Simulation summary

According to r2SCAN meta-GGA, InGe3 (I4/mmm) (remark: doubtful: the cell and its end members may not have kept one structure) has a mixing energy relative to In and Ge in the I4/mmm structure of 23.09 meV/atom.
At the SOGGA11 level, Mn9SiGe2 (P-3m1) shows a density of states N(E) averaged over approximately E_F ± 0.4 eV of 1.425 states/eV per atom, a near-E_F spin polarization of 41.46 %, a maximum site-projected spin moment of 1.713 μ_B and an alloy formation enthalpy from the Pm-3m parent compounds Mn3Ge and Mn3Si of 2.595 meV/atom.
According to r2SCAN meta-GGA, substitutional Te on the Mo site in layered hexagonal MgMoN2 (1 in 8) has a calculated energy of the lowest unoccupied state relative to the highest occupied state of 0.094 eV.
At the HSE03 level, substitutional Ga on the Al site in MgY2Al (P4/mmm) (1 in 8) shows a density of states N(E) averaged over approximately E_F ± 0.4 eV of 0.603 states/eV per atom.